DFT results

| Formula | Space group | Case | Method | E$_{vac}$ − E$_{CBM}$ [eV] |
|---|---|---|---|---|
| Pb2SeTe | P4mm | (110) surface, 9.5 Å film | HSE06@PBE | 3.80 |
| H2Cd2O2BrCl | P3m1 | (11-20) surface, 5.5 Å film | PBEsol | 4.23 |
| KBiS$_2$ | - | (11$\bar{2}$0) thin film, approximately 10 Å thick, with Ag on the outermost K sites | HSE06@PBE | 4.33 |
| SnSi3 | Pmma | (100) surface, 7.9 Å film, hydrogen-capped | revPBE | 3.58 |
| (010)-oriented monoclinic ordered GeS$_{0.2}$Te$_{0.8}$ surface | #8 | d$_{slab}$ = 4.1 Å | PBE | 3.95 |
| (11$\bar{2}$0)-oriented trigonal ordered Mg$_{0.5}$Cd$_{0.5}$S surface | #156 | d$_{slab}$ = 4.1 Å | PBEsol | 3.54 |
| GeC | - | two-dimensional (2D) nanosheet | PBEsol | 2.83 |
| MgCdSSe | P3m1 | (11-20) surface, 8.3 Å film | r²SCAN | 3.71 |